First-principles data

Calculations on manganese at the molybdenum position in Mo1 Nb1 Si1 [P-62m, #189] (x_Mn = 16.7%) with r2SCAN yield a lattice constant a of 6.852 Å, a cell length c of 3.330 Å, a mean distance between the dopant and its 4 nearest neighbours of 2.427 Å and a change in average atomic volume of -1.940 %.

With r2SCAN+rVV10, we obtain for a neutral barium-site vacancy (site 1 of 2) in Ba3 Mo1 O9 Y2 [P-3m1, #164] (30-atom simulation cell) a net μ_spin per cell of 2 μB and a max. atomic spin moment ms of 0.388 μB.